aluminium nitride, complex formed by the aluminum vacancy and a zirconium dopant on an aluminum site, charge 0, spin 1, about Cs symmetry, nucleus: N with 4 Al at 1.89 to 1.90 Å, 2.89 Å from the atom with the most spin, mean of 2 alike by r2SCAN on HSE06 geometries (remark: in a test radical the isotropic part was over 25% off the all-electron value) → isotropic part of the nitrogen-14 hyperfine tensor 2.51 MHz, ¹⁴N anisotropic hyperfine constant b (A∥ = a + 2b) 1.25 MHz
h-boron nitride (P63/mmc), complex formed by the boron vacancy and a silicon dopant on a boron site, at the measured lattice, charge -1, spin 1/2, about C1 symmetry, nucleus: N with 3 B at 1.43 to 1.47 Å, 2.43 Å from the atom with the most spin by r2SCAN on HSE06 geometries (remark: in a test radical the isotropic part was over 25% off the all-electron value) → isotropic part of the nitrogen-14 hyperfine tensor 11.3 MHz, ¹⁴N anisotropic hyperfine constant b (A∥ = a + 2b) 1.86 MHz